Relaxed structures from a DFT study of Mg on Ti's site at the top of the slip by 1/3[-12-10] on (10-10) in Ti (P63/mmc)

They can include metastable forms and reference structures, such as a clean host or a free molecule. Learned potentials proposed many of the starting structures, and made any amorphous part.

A guest at one site (MgTi143, net moment 1.2 μB), relaxed in r2SCAN with the slip held:
144
Lattice="5.8718 -9.2776 0 5.8718 9.2776 0 0.4404 0 23.0666" pbc="T T T"
Ti 5.873 -5.799 0.774
Ti 2.936 -1.163 0.772
Ti 5.87 -1.16 0.773
Ti 8.808 -1.157 0.771
Ti 2.936 3.483 0.772
Ti 5.87 3.479 0.773
Ti 8.808 3.477 0.771
Ti 5.873 8.119 0.774
Ti 4.404 -3.482 1.639
Ti 7.34 -3.48 1.637
Ti 1.472 1.16 1.636
Ti 4.399 1.16 1.635
Ti 7.338 1.16 1.638
Ti 10.277 1.16 1.64
Ti 4.404 5.802 1.639
Ti 7.34 5.799 1.637
Ti 4.401 -5.797 3.316
Ti 7.338 -5.803 3.307
Ti 1.467 -1.156 3.307
Ti 4.406 -1.159 3.304
Ti 7.342 -1.166 3.31
Ti 10.273 -1.161 3.316
Ti 4.406 3.478 3.304
Ti 7.342 3.485 3.31
Ti 5.867 -8.118 4.196
Ti 2.937 -3.471 4.198
Ti 5.873 -3.485 4.198
Ti 8.808 -3.487 4.198
Ti 2.938 1.16 4.206
Ti 5.876 1.16 4.191
Ti 8.801 1.16 4.189
Ti 5.873 5.804 4.198
Ti 5.886 -5.802 5.845
Ti 5.861 -1.166 5.82
Ti 8.808 -1.156 5.824
Ti 5.861 3.485 5.82
Ti 8.808 3.475 5.824
Ti 5.886 8.122 5.845
Ti 2.932 -1.176 5.857
Ti 2.932 3.495 5.857
Ti 1.48 1.16 6.736
Ti 4.405 1.16 6.735
Ti 4.411 -3.493 6.766
Ti 7.34 -3.464 6.769
Ti 7.325 1.16 6.762
Ti 10.262 1.16 6.752
Ti 4.411 5.812 6.766
Ti 7.34 5.784 6.769
Ti 4.383 -5.795 8.336
Ti 7.328 -5.76 8.329
Ti 1.457 -1.198 8.329
Ti 4.433 -1.175 8.311
Ti 10.255 -1.163 8.336
Ti 7.343 -1.145 8.324
Ti 4.433 3.495 8.311
Ti 7.343 3.464 8.324
Ti 5.773 -8.118 9.329
Ti 5.881 -3.469 9.389
Ti 8.806 -3.531 9.37
Ti 2.935 -3.427 9.37
Mg 2.909 1.16 9.419
Ti 8.814 1.16 9.384
Ti 5.881 5.788 9.389
Ti 5.976 1.16 9.459
Ti 4.858 -5.819 10.996
Ti 4.852 -1.182 11.014
Ti 7.759 -1.147 10.985
Ti 10.73 -1.14 10.996
Ti 4.852 3.501 11.014
Ti 7.759 3.467 10.985
Ti 7.78 -5.714 11.065
Ti 1.908 -1.244 11.065
Ti 6.335 -8.118 12.018
Ti 3.38 -3.502 12.047
Ti 9.252 -3.456 12.047
Ti 6.295 -3.469 12.06
Ti 6.297 1.16 12.101
Ti 9.237 1.16 12.054
Ti 6.295 5.788 12.06
Ti 3.406 1.16 12.157
Ti 6.307 -5.809 13.617
Ti 3.392 -1.162 13.617
Ti 6.31 -1.163 13.64
Ti 9.239 -1.163 13.619
Ti 3.392 3.481 13.617
Ti 6.31 3.482 13.64
Ti 9.239 3.482 13.619
Ti 6.307 8.128 13.617
Ti 7.778 -3.493 14.546
Ti 10.713 1.16 14.534
Ti 7.778 5.812 14.546
Ti 4.843 -3.482 14.559
Ti 1.925 1.16 14.559
Ti 4.832 1.16 14.595
Ti 7.785 1.16 14.558
Ti 4.843 5.801 14.559
Ti 4.846 -5.805 16.186
Ti 7.784 -5.797 16.192
Ti 1.912 -1.161 16.192
Ti 4.84 -1.165 16.204
Ti 7.778 -1.163 16.187
Ti 10.718 -1.154 16.186
Ti 4.84 3.485 16.204
Ti 7.778 3.482 16.187
Ti 6.313 -8.118 17.072
Ti 3.375 -3.484 17.075
Ti 6.312 -3.481 17.078
Ti 9.247 -3.475 17.075
Ti 3.374 1.16 17.097
Ti 6.316 1.16 17.085
Ti 9.248 1.16 17.077
Ti 6.312 5.8 17.078
Ti 6.312 -5.801 18.748
Ti 9.248 -1.159 18.75
Ti 9.248 3.479 18.75
Ti 6.312 8.12 18.748
Ti 3.375 -1.164 18.756
Ti 6.314 -1.161 18.752
Ti 3.375 3.483 18.756
Ti 6.314 3.48 18.752
Ti 4.845 -3.48 19.616
Ti 7.779 -3.479 19.617
Ti 1.908 1.16 19.622
Ti 4.844 1.16 19.62
Ti 7.782 1.16 19.619
Ti 10.716 1.16 19.615
Ti 4.845 5.799 19.616
Ti 7.779 5.799 19.617
Ti 4.845 -5.799 21.298
Ti 7.779 -5.798 21.3
Ti 1.907 -1.161 21.3
Ti 4.844 -1.16 21.299
Ti 7.781 -1.161 21.299
Ti 10.717 -1.159 21.298
Ti 4.844 3.48 21.299
Ti 7.781 3.48 21.299
Ti 6.312 -8.118 22.157
Ti 3.377 -3.48 22.156
Ti 6.312 -3.48 22.158
Ti 9.249 -3.479 22.156
Ti 3.376 1.16 22.158
Ti 6.313 1.16 22.157
Ti 9.248 1.16 22.156
Ti 6.312 5.799 22.158

A guest at one site (MgTi143, net moment 0.9 μB), relaxed in r2SCAN with the slip held:
144
Lattice="5.8718 -9.2776 0 5.8718 9.2776 0 0.4404 0 23.0666" pbc="T T T"
Ti 5.867 -5.799 0.774
Ti 2.935 -1.159 0.773
Ti 5.874 -1.16 0.771
Ti 8.807 -1.16 0.773
Ti 2.939 3.479 0.779
Ti 5.869 3.479 0.771
Ti 8.81 3.479 0.775
Ti 5.874 8.119 0.771
Ti 4.406 -3.476 1.641
Ti 7.338 -3.485 1.636
Ti 1.467 1.166 1.636
Ti 4.405 1.158 1.641
Ti 7.338 1.16 1.638
Ti 10.278 1.156 1.641
Ti 4.405 5.801 1.641
Ti 7.338 5.799 1.638
Ti 4.402 -5.799 3.31
Ti 7.334 -5.799 3.324
Ti 1.469 -1.152 3.301
Ti 4.407 -1.157 3.322
Ti 7.341 -1.168 3.301
Ti 10.279 -1.162 3.322
Ti 4.409 3.479 3.315
Ti 7.334 3.479 3.306
Ti 5.869 -8.118 4.204
Ti 2.925 -3.481 4.187
Ti 5.869 -3.479 4.204
Ti 8.807 -3.481 4.198
Ti 2.935 1.161 4.198
Ti 5.886 1.156 4.203
Ti 8.797 1.161 4.187
Ti 5.886 5.802 4.203
Ti 5.835 -5.799 5.848
Ti 2.928 -1.166 5.819
Ti 5.89 -1.168 5.845
Ti 8.8 -1.153 5.819
Ti 2.962 3.479 5.843
Ti 5.877 3.479 5.847
Ti 8.793 3.479 5.836
Ti 5.89 8.126 5.845
Ti 4.385 -3.47 6.749
Ti 4.399 1.141 6.736
Ti 10.257 1.151 6.749
Ti 4.399 5.817 6.736
Ti 7.363 -3.481 6.756
Ti 1.491 1.162 6.756
Ti 7.341 1.155 6.787
Ti 7.341 5.803 6.787
Ti 4.368 -5.799 8.307
Ti 10.277 -1.174 8.305
Ti 4.405 -1.145 8.305
Ti 4.396 3.479 8.29
Mg 7.316 -5.799 8.434
Ti 7.369 -1.209 8.351
Ti 1.497 -1.111 8.351
Ti 7.346 3.479 8.371
Ti 5.798 -8.196 9.331
Ti 5.798 -3.401 9.331
Ti 5.855 1.173 9.339
Ti 5.855 5.785 9.339
Ti 2.952 -3.468 9.411
Ti 8.824 1.149 9.411
Ti 8.883 -3.444 9.463
Ti 3.011 1.125 9.463
Ti 4.864 -5.799 10.977
Ti 10.681 -1.175 10.956
Ti 4.809 -1.145 10.956
Ti 4.815 3.479 10.954
Ti 1.911 -1.154 11.051
Ti 7.782 -1.166 11.051
Ti 7.801 3.479 11.055
Ti 7.835 -5.799 11.185
Ti 6.301 -8.127 12.012
Ti 6.301 -3.47 12.012
Ti 6.3 1.165 12.025
Ti 6.3 5.793 12.025
Ti 3.385 -3.47 12.065
Ti 9.262 -3.485 12.1
Ti 3.39 1.166 12.1
Ti 9.257 1.151 12.065
Ti 6.301 -5.799 13.623
Ti 3.38 -1.16 13.637
Ti 6.3 -1.163 13.606
Ti 9.251 -1.159 13.637
Ti 6.299 3.479 13.618
Ti 9.255 3.479 13.631
Ti 6.3 8.122 13.606
Ti 3.413 3.479 13.68
Ti 4.845 -3.48 14.548
Ti 7.773 -3.487 14.541
Ti 1.901 1.168 14.541
Ti 7.776 1.159 14.537
Ti 10.717 1.161 14.548
Ti 7.776 5.8 14.537
Ti 4.855 1.151 14.567
Ti 4.855 5.808 14.567
Ti 4.845 -5.799 16.193
Ti 7.775 -5.799 16.198
Ti 1.902 -1.158 16.179
Ti 4.847 -1.164 16.197
Ti 7.774 -1.161 16.179
Ti 10.719 -1.156 16.197
Ti 4.858 3.479 16.206
Ti 7.778 3.479 16.184
Ti 6.313 -8.118 17.076
Ti 3.373 -3.478 17.07
Ti 6.313 -3.479 17.076
Ti 9.246 -3.479 17.069
Ti 3.374 1.16 17.069
Ti 6.317 1.158 17.083
Ti 9.245 1.159 17.07
Ti 6.317 5.8 17.083
Ti 3.373 -1.159 18.746
Ti 9.244 -1.16 18.746
Ti 9.246 3.479 18.747
Ti 6.309 -5.799 18.753
Ti 6.315 -1.162 18.751
Ti 3.378 3.479 18.752
Ti 6.317 3.479 18.754
Ti 6.315 8.12 18.751
Ti 4.842 -3.477 19.613
Ti 7.781 -3.483 19.616
Ti 1.909 1.163 19.616
Ti 4.845 1.158 19.613
Ti 7.781 1.159 19.618
Ti 10.714 1.158 19.613
Ti 4.845 5.8 19.613
Ti 7.781 5.8 19.618
Ti 4.843 -5.799 21.296
Ti 7.78 -5.799 21.305
Ti 1.91 -1.158 21.297
Ti 4.843 -1.159 21.298
Ti 7.781 -1.162 21.297
Ti 10.715 -1.16 21.298
Ti 4.844 3.479 21.296
Ti 7.782 3.479 21.3
Ti 6.311 -8.118 22.156
Ti 3.377 -3.479 22.158
Ti 6.311 -3.479 22.156
Ti 9.249 -3.481 22.159
Ti 3.378 1.161 22.159
Ti 6.312 1.159 22.155
Ti 9.249 1.159 22.158
Ti 6.312 5.799 22.155

A guest at one site (MgTi143, net moment 0.3 μB), relaxed in r2SCAN with the slip held:
144
Lattice="5.8718 -9.2776 0 5.8718 9.2776 0 0.4404 0 23.0666" pbc="T T T"
Ti 5.87 -5.8 0.765
Ti 2.938 -1.159 0.765
Ti 5.875 -1.163 0.773
Ti 8.805 -1.163 0.773
Ti 2.938 3.479 0.765
Ti 5.875 3.483 0.773
Ti 8.805 3.483 0.773
Ti 5.87 8.119 0.765
Ti 4.404 -3.48 1.64
Ti 7.34 -3.48 1.64
Ti 1.468 1.16 1.638
Ti 4.411 1.16 1.635
Ti 7.339 1.16 1.639
Ti 10.268 1.16 1.634
Ti 4.404 5.799 1.64
Ti 7.34 5.8 1.64
Ti 4.41 -5.796 3.308
Ti 7.341 -5.778 3.314
Ti 1.469 -1.18 3.314
Ti 4.397 -1.164 3.306
Ti 7.339 -1.151 3.31
Ti 10.282 -1.162 3.308
Ti 4.397 3.483 3.306
Ti 7.339 3.47 3.31
Ti 5.88 -8.118 4.164
Ti 2.939 -3.489 4.203
Ti 5.87 -3.472 4.206
Ti 8.811 -3.469 4.203
Ti 2.929 1.16 4.167
Ti 5.858 1.16 4.211
Ti 8.818 1.16 4.21
Ti 5.87 5.791 4.206
Ti 5.845 -5.789 5.837
Ti 2.964 -1.176 5.831
Ti 5.876 -1.164 5.842
Ti 8.802 -1.162 5.842
Ti 2.964 3.495 5.831
Ti 5.876 3.483 5.842
Ti 8.802 3.482 5.842
Ti 5.845 8.108 5.837
Ti 4.406 -3.479 6.775
Ti 7.338 -3.526 6.769
Mg 1.476 1.16 6.766
Ti 4.422 1.16 6.812
Ti 7.334 1.16 6.769
Ti 10.255 1.16 6.8
Ti 4.406 5.798 6.775
Ti 7.338 5.845 6.769
Ti 4.424 -1.176 8.349
Ti 7.34 -1.165 8.317
Ti 4.424 3.495 8.349
Ti 7.34 3.484 8.317
Ti 4.382 -5.773 8.354
Ti 7.341 -5.757 8.376
Ti 1.469 -1.201 8.376
Ti 10.254 -1.185 8.354
Ti 5.806 -8.118 9.364
Ti 2.931 -3.473 9.394
Ti 5.888 -3.474 9.413
Ti 8.803 -3.485 9.394
Ti 2.973 1.16 9.411
Ti 5.89 1.16 9.412
Ti 8.796 1.16 9.367
Ti 5.888 5.794 9.413
Ti 4.855 -5.804 11.024
Ti 7.79 -5.798 11.009
Ti 1.918 -1.16 11.009
Ti 4.843 -1.162 11.02
Ti 7.761 -1.166 10.977
Ti 10.726 -1.155 11.024
Ti 4.843 3.481 11.02
Ti 7.761 3.486 10.977
Ti 6.332 -8.118 12.028
Ti 9.232 1.16 12.039
Ti 3.37 -3.486 12.054
Ti 6.312 -3.482 12.066
Ti 9.242 -3.472 12.054
Ti 3.385 1.16 12.068
Ti 6.312 1.16 12.07
Ti 6.312 5.801 12.066
Ti 6.317 -5.806 13.621
Ti 3.377 -1.163 13.627
Ti 6.315 -1.162 13.621
Ti 9.24 -1.157 13.617
Ti 3.377 3.483 13.627
Ti 6.315 3.481 13.621
Ti 9.24 3.477 13.617
Ti 6.317 8.126 13.621
Ti 4.844 -3.483 14.548
Ti 10.716 1.16 14.53
Ti 4.844 5.802 14.548
Ti 7.778 -3.481 14.554
Ti 1.911 1.16 14.55
Ti 4.847 1.16 14.556
Ti 7.78 1.16 14.554
Ti 7.778 5.8 14.554
Ti 4.843 -5.802 16.181
Ti 7.781 -5.799 16.19
Ti 1.909 -1.159 16.19
Ti 4.846 -1.162 16.187
Ti 7.779 -1.16 16.189
Ti 10.715 -1.156 16.181
Ti 4.846 3.481 16.187
Ti 7.779 3.48 16.189
Ti 6.311 -8.118 17.069
Ti 3.377 -3.479 17.074
Ti 6.311 -3.481 17.075
Ti 9.249 -3.479 17.074
Ti 3.378 1.16 17.075
Ti 6.312 1.16 17.077
Ti 9.249 1.16 17.072
Ti 6.311 5.801 17.075
Ti 6.311 -5.801 18.746
Ti 3.377 -1.16 18.747
Ti 6.312 -1.161 18.747
Ti 9.249 -1.16 18.746
Ti 3.377 3.479 18.747
Ti 6.312 3.481 18.747
Ti 9.249 3.479 18.746
Ti 6.311 8.12 18.746
Ti 4.844 -3.479 19.615
Ti 7.78 -3.479 19.613
Ti 1.909 1.16 19.614
Ti 4.846 1.16 19.615
Ti 7.78 1.16 19.613
Ti 10.714 1.16 19.613
Ti 4.844 5.799 19.615
Ti 7.78 5.799 19.613
Ti 4.845 -5.799 21.297
Ti 7.78 -5.796 21.296
Ti 1.908 -1.162 21.296
Ti 4.843 -1.16 21.297
Ti 7.78 -1.158 21.295
Ti 10.717 -1.159 21.297
Ti 4.843 3.479 21.297
Ti 7.78 3.477 21.295
Ti 6.315 -8.118 22.154
Ti 3.376 -3.481 22.155
Ti 6.312 -3.478 22.155
Ti 9.248 -3.478 22.155
Ti 3.374 1.16 22.154
Ti 6.311 1.16 22.159
Ti 9.249 1.16 22.159
Ti 6.312 5.797 22.155

A guest at one site (MgTi143), relaxed in r2SCAN with the slip held:
144
Lattice="5.8718 -9.2776 0 5.8718 9.2776 0 0.4404 0 23.0666" pbc="T T T"
Ti 5.85 -5.799 0.751
Ti 5.872 -1.16 0.775
Ti 8.808 -1.227 0.77
Ti 2.936 -1.092 0.77
Mg 2.935 3.479 0.777
Ti 5.893 3.479 0.75
Ti 8.808 3.479 0.777
Ti 5.872 8.118 0.775
Ti 4.393 -3.471 1.631
Ti 7.351 1.152 1.63
Ti 10.264 1.151 1.631
Ti 7.351 5.807 1.63
Ti 7.309 -3.459 1.669
Ti 1.437 1.139 1.669
Ti 4.435 1.14 1.669
Ti 4.435 5.819 1.669
Ti 4.417 -5.799 3.305
Ti 1.467 -1.177 3.317
Ti 4.404 -1.177 3.317
Ti 7.339 -1.142 3.317
Ti 10.276 -1.142 3.317
Ti 7.327 3.479 3.304
Ti 7.353 -5.799 3.352
Ti 4.39 3.479 3.352
Ti 5.88 -8.121 4.212
Ti 2.936 -3.492 4.211
Ti 5.88 -3.476 4.212
Ti 8.808 -3.453 4.211
Ti 2.936 1.133 4.211
Ti 5.864 1.156 4.211
Ti 8.808 1.173 4.211
Ti 5.864 5.802 4.211
Ti 5.865 -5.799 5.849
Ti 2.936 -1.162 5.847
Ti 5.872 -1.16 5.847
Ti 8.808 -1.157 5.847
Ti 2.936 3.479 5.848
Ti 5.879 3.479 5.848
Ti 8.808 3.479 5.844
Ti 5.872 8.118 5.847
Ti 4.401 -3.477 6.774
Ti 7.338 -3.48 6.785
Ti 1.467 1.16 6.785
Ti 4.406 1.16 6.784
Ti 7.342 1.157 6.774
Ti 10.273 1.157 6.774
Ti 4.406 5.798 6.784
Ti 7.342 5.802 6.774
Ti 4.404 -5.799 8.342
Ti 7.341 -5.799 8.347
Ti 1.468 -1.161 8.347
Ti 4.404 -1.161 8.345
Ti 7.34 -1.159 8.347
Ti 10.276 -1.159 8.345
Ti 4.403 3.479 8.344
Ti 7.34 3.479 8.341
Ti 5.871 -8.118 9.384
Ti 2.936 -3.481 9.385
Ti 5.871 -3.479 9.384
Ti 8.808 -3.478 9.387
Ti 2.937 1.159 9.387
Ti 5.871 1.16 9.384
Ti 8.808 1.161 9.385
Ti 5.871 5.798 9.384
Ti 4.845 -5.799 11.008
Ti 7.782 -5.799 11.013
Ti 1.908 -1.161 11.011
Ti 4.844 -1.161 11.009
Ti 7.78 -1.159 11.011
Ti 10.716 -1.158 11.009
Ti 4.843 3.479 11.009
Ti 7.779 3.479 11.007
Ti 6.313 -8.118 12.049
Ti 3.376 -3.48 12.048
Ti 6.313 -3.479 12.049
Ti 6.311 1.16 12.049
Ti 9.248 1.16 12.048
Ti 6.311 5.799 12.049
Ti 9.249 -3.48 12.05
Ti 3.377 1.16 12.05
Ti 6.312 -5.799 13.618
Ti 3.376 -1.159 13.617
Ti 6.312 -1.16 13.618
Ti 9.248 -1.161 13.617
Ti 3.377 3.479 13.62
Ti 6.312 3.479 13.617
Ti 9.248 3.479 13.618
Ti 6.312 8.118 13.618
Ti 4.844 -3.479 14.545
Ti 7.78 -3.48 14.547
Ti 1.908 1.16 14.547
Ti 4.844 1.161 14.548
Ti 7.78 1.159 14.545
Ti 10.716 1.159 14.545
Ti 4.844 5.798 14.548
Ti 7.78 5.799 14.545
Ti 4.846 -5.799 16.183
Ti 7.78 -5.799 16.188
Ti 1.91 -1.16 16.184
Ti 4.842 -1.16 16.184
Ti 7.782 -1.16 16.184
Ti 10.714 -1.16 16.184
Ti 4.845 3.479 16.188
Ti 7.778 3.479 16.183
Ti 6.313 -8.12 17.07
Ti 3.376 -3.479 17.072
Ti 6.313 -3.477 17.07
Ti 9.248 -3.483 17.072
Ti 3.376 1.164 17.072
Ti 6.311 1.158 17.07
Ti 9.248 1.16 17.072
Ti 6.311 5.801 17.07
Ti 6.309 -5.799 18.739
Ti 3.376 -1.151 18.741
Ti 6.312 -1.16 18.747
Ti 9.248 -1.168 18.741
Ti 6.315 3.479 18.739
Ti 9.248 3.479 18.744
Ti 6.312 8.118 18.747
Ti 3.376 3.479 18.761
Ti 4.836 -3.479 19.606
Ti 7.772 -3.476 19.615
Ti 1.9 1.157 19.615
Ti 4.853 1.156 19.615
Ti 7.788 1.159 19.606
Ti 10.708 1.159 19.606
Ti 4.853 5.802 19.615
Ti 7.788 5.799 19.606
Ti 4.841 -5.799 21.294
Ti 7.75 -5.799 21.295
Ti 1.913 -1.168 21.291
Ti 4.84 -1.168 21.291
Ti 7.784 -1.151 21.291
Ti 10.712 -1.151 21.291
Ti 4.874 3.479 21.295
Ti 7.784 3.479 21.294
Ti 9.248 -3.459 22.122
Ti 3.376 1.139 22.122
Ti 6.314 -8.135 22.151
Ti 3.376 -3.476 22.166
Ti 6.314 -3.462 22.151
Ti 6.31 1.142 22.151
Ti 9.248 1.157 22.166
Ti 6.31 5.816 22.151

A guest at one site (MgTi143, net moment 0.1 μB), relaxed in r2SCAN with the slip held:
144
Lattice="5.8718 -9.2776 0 5.8718 9.2776 0 0.4404 0 23.0666" pbc="T T T"
Ti 5.887 -5.799 0.808
Ti 2.936 -1.177 0.774
Ti 5.872 -1.142 0.774
Ti 8.808 -1.142 0.774
Ti 2.921 3.479 0.808
Ti 5.858 3.479 0.761
Ti 8.821 3.479 0.762
Ti 5.872 8.101 0.774
Ti 4.412 -3.476 1.65
Ti 7.34 -3.453 1.649
Ti 1.468 1.133 1.649
Ti 4.396 1.157 1.65
Ti 7.34 1.173 1.65
Ti 10.284 1.157 1.65
Ti 4.396 5.802 1.65
Ti 7.34 5.785 1.65
Ti 4.396 -5.799 3.322
Ti 7.339 -5.799 3.32
Ti 1.468 -1.16 3.321
Ti 4.404 -1.16 3.32
Ti 7.34 -1.16 3.321
Ti 10.276 -1.16 3.32
Ti 4.411 3.479 3.321
Ti 7.34 3.479 3.318
Ti 5.869 -8.117 4.217
Ti 2.933 -3.476 4.206
Ti 5.869 -3.48 4.217
Ti 8.81 -3.48 4.216
Ti 2.939 1.161 4.216
Ti 5.874 1.157 4.206
Ti 8.805 1.157 4.206
Ti 5.874 5.801 4.206
Ti 5.874 -5.799 5.85
Ti 2.936 -1.162 5.848
Ti 5.872 -1.157 5.848
Ti 8.808 -1.157 5.848
Ti 2.934 3.479 5.849
Ti 5.871 3.479 5.842
Ti 8.808 3.479 5.843
Ti 5.872 8.116 5.848
Ti 4.404 -3.48 6.776
Ti 7.34 -3.477 6.777
Ti 1.468 1.157 6.777
Ti 4.403 1.159 6.775
Ti 7.34 1.162 6.776
Ti 10.276 1.16 6.776
Ti 4.403 5.799 6.775
Ti 7.34 5.796 6.776
Ti 4.401 -5.799 8.345
Ti 7.34 -5.799 8.346
Ti 1.468 -1.16 8.345
Ti 4.404 -1.16 8.345
Ti 7.34 -1.159 8.345
Ti 10.276 -1.159 8.345
Ti 4.406 3.479 8.342
Ti 7.339 3.479 8.343
Ti 5.872 -8.117 9.385
Ti 2.935 -3.478 9.383
Ti 5.872 -3.48 9.385
Ti 8.809 -3.48 9.386
Ti 2.937 1.161 9.386
Ti 5.871 1.159 9.383
Ti 8.807 1.159 9.383
Ti 5.871 5.8 9.383
Ti 4.846 -5.799 11.011
Ti 7.78 -5.799 11.012
Ti 1.908 -1.159 11.009
Ti 4.844 -1.159 11.009
Ti 7.78 -1.161 11.009
Ti 10.716 -1.16 11.009
Ti 4.842 3.479 11.006
Ti 7.78 3.479 11.008
Ti 6.312 -8.117 12.049
Ti 3.376 -3.479 12.046
Ti 6.312 -3.48 12.049
Ti 9.248 -3.48 12.05
Ti 3.376 1.16 12.05
Ti 6.313 1.16 12.046
Ti 9.247 1.16 12.046
Ti 6.313 5.798 12.046
Ti 6.312 -5.799 13.622
Ti 3.375 -1.16 13.617
Ti 6.314 -1.16 13.617
Ti 9.247 -1.159 13.617
Ti 3.377 3.479 13.621
Ti 6.311 3.479 13.615
Ti 9.248 3.479 13.616
Ti 6.314 8.118 13.617
Ti 4.845 -3.478 14.543
Ti 7.78 -3.483 14.546
Ti 1.909 1.164 14.546
Ti 4.844 1.157 14.543
Ti 7.78 1.159 14.545
Ti 10.716 1.158 14.543
Ti 4.844 5.801 14.543
Ti 7.78 5.799 14.545
Ti 4.841 -5.799 16.178
Ti 7.78 -5.799 16.199
Ti 1.908 -1.152 16.18
Ti 4.844 -1.16 16.186
Ti 7.78 -1.167 16.18
Ti 10.716 -1.16 16.186
Ti 4.848 3.479 16.177
Ti 7.78 3.479 16.181
Ti 6.304 -8.121 17.072
Ti 3.368 -3.478 17.064
Ti 6.304 -3.476 17.072
Ti 9.256 -3.476 17.072
Ti 3.385 1.156 17.072
Ti 6.32 1.159 17.064
Ti 9.24 1.159 17.064
Ti 6.32 5.799 17.064
Ti 6.282 -5.799 18.743
Ti 3.372 -1.168 18.74
Ti 6.317 -1.152 18.74
Ti 9.244 -1.152 18.74
Ti 3.407 3.479 18.743
Ti 6.315 3.479 18.741
Ti 9.244 3.479 18.741
Ti 6.317 8.11 18.74
Ti 4.844 -3.461 19.608
Ti 7.78 -3.458 19.58
Ti 1.909 1.138 19.58
Ti 4.844 1.141 19.608
Ti 10.716 1.142 19.608
Ti 7.78 1.157 19.621
Ti 4.844 5.817 19.608
Ti 7.78 5.801 19.621
Ti 4.823 -5.799 21.273
Mg 7.779 -5.799 21.297
Ti 4.844 -1.16 21.299
Ti 7.78 -1.225 21.293
Ti 10.716 -1.159 21.299
Ti 1.909 -1.094 21.293
Ti 4.865 3.479 21.272
Ti 7.78 3.479 21.3
Ti 3.365 -3.471 22.147
Ti 6.323 1.152 22.146
Ti 9.237 1.152 22.147
Ti 6.323 5.807 22.146
Ti 6.282 -8.137 22.183
Ti 6.282 -3.46 22.183
Ti 9.278 -3.46 22.182
Ti 3.406 1.141 22.182
